compound & system & theory & remark & log10 relative uptake rate (H-terminated Si vs. SiO₂, 150 °C) & log10 relative uptake rate (H-terminated Si vs. SiO₂, 250 °C) & log10 relative uptake rate (H-terminated Si vs. SiO₂, 350 °C) \\
\hline
H-terminated Si(100)-(2×1) (one H per dimer atom) vs. a-SiO₂ (4.1 OH/nm²) & initial uptake of dicarbonyl(methylcyclopentadienyl)(nitrosyl)molybdenum with no inhibitor, precursor at 10 Pa & transition-state theory on HSE06-D3(BJ)//r2SCAN+rVV10 (no better than guessing on published processes) & r2SCAN+rVV10 missed its lab check on sticking probabilities; first steps on ideal surfaces, not a film's selectivity; one patch of a glass that a learned potential made; the slab has a lower form; this approach missed its lab check on selectivity & -3.0 & -2.5 & -2.1 \\